1. adsorbate-free anatase TiO2(101), ordered monolayer of the phosphonic acid C4H11O3P (R-PO(OH)2 → RPO3H* + H*, R = butyl, H* on a surface anion), 3.45 molecules per nm², 2 per cell: BEEF-vdW on rev-vdW-DF2 geometries (remark: this kind of calculation missed its lab check; such changes were mostly too negative) surface-dipole contribution to the work function change on coating (vacuum-level step, no band bending) -1.35 eV